First-principles data

SG4 gives Sr2GeAsSb (P-1) a DOS near EF (about ±0.4 eV) of 0.193 states/eV per atom.

HSE06 gives the neutral scandium vacancy (13-fold site) in Sc₄Ir₂Pt (#166) (calculated in a cell of 28 atoms) a DOS near EF (about ±0.4 eV) of 0.436 states/eV per atom.